Calculated properties

At the r2SCAN on HSE06 geometries level, substitutional Sb on the N site (Sb_N) in hexagonal gallium nitride (charge +2, spin 1, about C1 symmetry, nucleus: Ga with 3 N at 1.89 to 1.90 Å and 1 Sb at 2.51 Å, 2.51 Å from the atom with the most spin) (remark: the ground state is unsure; the isotropic part lacks core polarization; in a test radical the isotropic part was over 25% off the all-electron value) shows an isotropic ⁶⁹Ga hyperfine coupling a of -59.3 MHz and an axial ⁶⁹Ga hyperfine coupling b (A∥ = a + 2b) of 18.1 MHz.